At the DFT (PBEsol) level, hcp nickel (P6_3/mmc) shows a Drude plasma energy ħω_p in the majority-spin channel of 5.0 eV, a Fermi-level DOS of majority-spin electrons of 0.17 per eV per atom, a λ (majority spin) of 0.063, a transport e-ph coupling strength of majority-spin electrons of 0.063, a minority-spin plasma energy of 4.3 eV and a density of states at the Fermi energy in the minority spin channel of 1.99 per eV per atom.
According to r2SCAN meta-GGA, CoNiSi4 (P4/mmm) has a plasma energy ħω_p of 5.8 eV, a root-mean-square Fermi velocity of 0.98 ×10⁶ m/s, a logarithmic average phonon frequency ω_log of 29 meV, an Allen–Dynes root-mean-square phonon frequency ω2 of 36 meV, an electron-phonon coupling constant λ times mean square phonon energy of 290 meV² and a phonon energy at which the cumulative electron-phonon coupling λ(ω) reaches half its total of 38 meV.
According to PBEsol + spin-orbit coupling, SnHgSr (P6_3mc) has a plasma energy ħω_p of 1.6 eV, a root-mean-square Fermi velocity of 0.46 ×10⁶ m/s, a DOS at EF summed over both spin channels of 0.13 per eV per atom, an electron-phonon coupling parameter λep of 0.17, a transport electron-phonon coupling constant of 0.18 and a phonon energy at which the cumulative transport electron-phonon coupling reaches half its total of 7.8 meV.
According to DFT (PBEsol), gadolinium arsenide (Fm-3m) has a spin-resolved plasma frequency ωp (each spin) of 1.3 eV, a per-spin electronic density of states D(EF) of 0.063 per eV per atom, an EPC constant λ (each spin) of 0.09 and an electron–phonon transport coupling constant λtr for carriers of either spin of 0.10.
At the r2SCAN meta-GGA level, Mg2Ni3P (R-3m) shows a plasma energy ħω_p of 5.0 eV, a root-mean-square Fermi velocity of 0.49 ×10⁶ m/s, a DOS at EF summed over both spin channels of 0.52 per eV per atom, an electron-phonon coupling parameter λep of 0.34, a transport electron-phonon coupling constant of 0.39 and a phonon energy at which the cumulative transport electron-phonon coupling reaches half its total of 23 meV.
According to r2SCAN meta-GGA, AlZn2Rh4Zr (P4/mmm) has a ħω_p,a of 3.9 eV and a plasma energy along the c axis of 4.2 eV.
According to r2SCAN meta-GGA, TaNbMn2 (P4/mmm) has a ħω_p,a of 4.9 eV and a plasma energy along the c axis of 4.9 eV.
At the r2SCAN meta-GGA level, AgRuMg4La2 (Amm2) shows a plasma energy ħω_p of 3.1 eV, a root-mean-square Fermi velocity of 0.35 ×10⁶ m/s, a DOS at EF summed over both spin channels of 0.75 per eV per atom, an electron-phonon coupling parameter λep of 0.48, a transport electron-phonon coupling constant of 0.49 and a phonon energy at which the cumulative transport electron-phonon coupling reaches half its total of 9.7 meV.
At the PBEsol + spin-orbit coupling level, Cu2ThSi2 (I4/mmm) shows a plasma energy ħω_p of 3.6 eV, a root-mean-square Fermi velocity of 0.55 ×10⁶ m/s, a logarithmic average phonon frequency ω_log of 16 meV, an Allen–Dynes root-mean-square phonon frequency ω2 of 24 meV, an electron-phonon coupling constant λ times mean square phonon energy of 140 meV² and a phonon energy at which the cumulative electron-phonon coupling λ(ω) reaches half its total of 13 meV.
According to r2SCAN meta-GGA, C15 Be2Cu has a plasma energy ħω_p of 5.9 eV, a root-mean-square Fermi velocity of 0.92 ×10⁶ m/s, a DOS at EF summed over both spin channels of 0.14 per eV per atom, an electron-phonon coupling parameter λep of 0.17, a transport electron-phonon coupling constant of 0.18 and a phonon energy at which the cumulative transport electron-phonon coupling reaches half its total of 43 meV.
According to r2SCAN meta-GGA, ordered TiGe0.5Si0.5 (Amm2) has a plasma energy ħω_p of 2.6 eV, a root-mean-square Fermi velocity of 0.37 ×10⁶ m/s, a logarithmic average phonon frequency ω_log of 25 meV, an Allen–Dynes root-mean-square phonon frequency ω2 of 30 meV, an electron-phonon coupling constant λ times mean square phonon energy of 140 meV² and a phonon energy at which the cumulative electron-phonon coupling λ(ω) reaches half its total of 26 meV.
At the r2SCAN meta-GGA level, AlCu (Cmcm) shows a plasma energy ħω_p of 8.2 eV, a root-mean-square Fermi velocity of 1.20 ×10⁶ m/s, a DOS at EF summed over both spin channels of 0.24 per eV per atom, an electron-phonon coupling parameter λep of 0.31, a transport electron-phonon coupling constant of 0.32 and a phonon energy at which the cumulative transport electron-phonon coupling reaches half its total of 14 meV.
At the r2SCAN meta-GGA level, ZrNb3C4 (R-3m) shows a plasma energy ħω_p of 5.6 eV, a root-mean-square Fermi velocity of 0.65 ×10⁶ m/s, a logarithmic average phonon frequency ω_log of 26 meV, an Allen–Dynes root-mean-square phonon frequency ω2 of 39 meV, an electron-phonon coupling constant λ times mean square phonon energy of 1400 meV² and a phonon energy at which the cumulative electron-phonon coupling λ(ω) reaches half its total of 22 meV.
At the r2SCAN meta-GGA level, ordered TiGe0.25Si0.75 (P2_1/m) shows a plasma energy ħω_p of 2.3 eV, a root-mean-square Fermi velocity of 0.36 ×10⁶ m/s, a logarithmic average phonon frequency ω_log of 28 meV, an Allen–Dynes root-mean-square phonon frequency ω2 of 32 meV, an electron-phonon coupling constant λ times mean square phonon energy of 130 meV² and a phonon energy at which the cumulative electron-phonon coupling λ(ω) reaches half its total of 29 meV.
According to r2SCAN meta-GGA, Heusler AlZrNi2 has a plasma energy ħω_p of 4.5 eV, a root-mean-square Fermi velocity of 0.38 ×10⁶ m/s, a logarithmic average phonon frequency ω_log of 8.7 meV, an Allen–Dynes root-mean-square phonon frequency ω2 of 12 meV, an electron-phonon coupling constant λ times mean square phonon energy of 160 meV² and a phonon energy at which the cumulative electron-phonon coupling λ(ω) reaches half its total of 8.2 meV.
At the r2SCAN meta-GGA level, ruthenium (P6_3/mmc) shows a plasma energy ħω_p of 8.5 eV, a root-mean-square Fermi velocity of 0.60 ×10⁶ m/s, a logarithmic average phonon frequency ω_log of 18 meV, an Allen–Dynes root-mean-square phonon frequency ω2 of 20 meV, an electron-phonon coupling constant λ times mean square phonon energy of 350 meV² and a phonon energy at which the cumulative electron-phonon coupling λ(ω) reaches half its total of 18 meV.
At the r2SCAN meta-GGA level, NiYC2 (Amm2) shows a ħω_p,a of 4.6 eV, a Drude plasma frequency along b of 2.5 eV and a plasma energy along the c axis of 1.9 eV.
According to r2SCAN meta-GGA, AlNi6Nb (P4/mmm) has a ħω_p,a of 2.3 eV and a plasma energy along the c axis of 2.0 eV.
According to r2SCAN meta-GGA, Co3Y3Si7 (Amm2) has a plasma energy ħω_p of 3.4 eV, a root-mean-square Fermi velocity of 0.41 ×10⁶ m/s, a DOS at EF summed over both spin channels of 0.44 per eV per atom, an electron-phonon coupling parameter λep of 0.81, a transport electron-phonon coupling constant of 0.87 and a phonon energy at which the cumulative transport electron-phonon coupling reaches half its total of 11 meV.
At the r2SCAN meta-GGA level, ZnRhY (Pnma) shows a ħω_p,a of 4.0 eV, a Drude plasma frequency along b of 4.6 eV and a plasma energy along the c axis of 3.0 eV.
According to DFT (PBEsol), Pd4Nb5As4 (I4/m) has a plasma energy ħω_p of 2.5 eV, a root-mean-square Fermi velocity of 0.27 ×10⁶ m/s, a DOS at EF summed over both spin channels of 0.51 per eV per atom, an electron-phonon coupling parameter λep of 0.51, a transport electron-phonon coupling constant of 0.50 and a phonon energy at which the cumulative transport electron-phonon coupling reaches half its total of 15 meV.
At the r2SCAN meta-GGA level, Cu6ZnGa (P-6m2) shows a ħω_p,a of 7.2 eV and a plasma energy along the c axis of 8.9 eV.
At the r2SCAN meta-GGA level, B2 TiOs (Pm-3m) shows a plasma energy ħω_p of 4.2 eV, a root-mean-square Fermi velocity of 0.77 ×10⁶ m/s, a logarithmic average phonon frequency ω_log of 25 meV, an Allen–Dynes root-mean-square phonon frequency ω2 of 30 meV, an electron-phonon coupling constant λ times mean square phonon energy of 75 meV² and a phonon energy at which the cumulative electron-phonon coupling λ(ω) reaches half its total of 29 meV.
According to r2SCAN meta-GGA, B2 FeTi has a plasma energy ħω_p of 3.7 eV, a root-mean-square Fermi velocity of 0.60 ×10⁶ m/s, a logarithmic average phonon frequency ω_log of 29 meV, an Allen–Dynes root-mean-square phonon frequency ω2 of 32 meV, an electron-phonon coupling constant λ times mean square phonon energy of 100 meV² and a phonon energy at which the cumulative electron-phonon coupling λ(ω) reaches half its total of 31 meV.
According to r2SCAN meta-GGA, PrAu3Al7 (R-3c) has a ħω_p,a of 4.1 eV and a plasma energy along the c axis of 2.3 eV.
According to r2SCAN meta-GGA, scandium digermanide (Cmcm) has a ħω_p,a of 5.6 eV, a Drude plasma frequency along b of 4.2 eV and a plasma energy along the c axis of 6.6 eV.
According to r2SCAN meta-GGA, InZrIr2 (I4/mmm) has a plasma energy ħω_p of 5.2 eV, a root-mean-square Fermi velocity of 0.87 ×10⁶ m/s, a DOS at EF summed over both spin channels of 0.23 per eV per atom, an electron-phonon coupling parameter λep of 0.19, a transport electron-phonon coupling constant of 0.21 and a phonon energy at which the cumulative transport electron-phonon coupling reaches half its total of 13 meV.
According to r2SCAN meta-GGA, AlHf4C2S (P-6m2) has a plasma energy ħω_p of 3.2 eV, a root-mean-square Fermi velocity of 0.57 ×10⁶ m/s, a DOS at EF summed over both spin channels of 0.18 per eV per atom, an electron-phonon coupling parameter λep of 0.17, a transport electron-phonon coupling constant of 0.19 and a phonon energy at which the cumulative transport electron-phonon coupling reaches half its total of 20 meV.
According to r2SCAN meta-GGA, NiCo2S4 (Fd-3m) has a plasma energy ħω_p of 2.7 eV, a root-mean-square Fermi velocity of 0.30 ×10⁶ m/s, a logarithmic average phonon frequency ω_log of 25 meV, an Allen–Dynes root-mean-square phonon frequency ω2 of 31 meV, an electron-phonon coupling constant λ times mean square phonon energy of 320 meV² and a phonon energy at which the cumulative electron-phonon coupling λ(ω) reaches half its total of 29 meV.
According to r2SCAN meta-GGA, InPt2Y (P6_3/mmc) has a ħω_p,a of 5.1 eV and a plasma energy along the c axis of 4.2 eV.
According to r2SCAN meta-GGA, Zn6Ca2Ge3 (P-62m) has a plasma energy ħω_p of 3.1 eV, a root-mean-square Fermi velocity of 0.60 ×10⁶ m/s, a DOS at EF summed over both spin channels of 0.19 per eV per atom, an electron-phonon coupling parameter λep of 0.44, a transport electron-phonon coupling constant of 0.48 and a phonon energy at which the cumulative transport electron-phonon coupling reaches half its total of 10 meV.
At the DFT (PBEsol) level, cubic perovskite SrFeO3 (Pm-3m) shows a Drude plasma energy ħω_p in the majority-spin channel of 3.6 eV, a Fermi-level DOS of majority-spin electrons of 0.077 per eV per atom, a λ (majority spin) of 0.42, a transport e-ph coupling strength of majority-spin electrons of 0.60, a minority-spin plasma energy of 2.6 eV and a density of states at the Fermi energy in the minority spin channel of 0.15 per eV per atom.